Computed values

| compound | symmetry | system | method | result |
|---|---|---|---|---|
| rock salt aluminum arsenide | Fm3̄m, No. 225 | - | GGA-PBE | density of states within about 0.4 eV of the Fermi level 0.391 states/eV per atom |
| FeCoNi | I4mm | (100) surface, 5.0 Å film | GGA-PBE | net moment 1.75 μB per atom |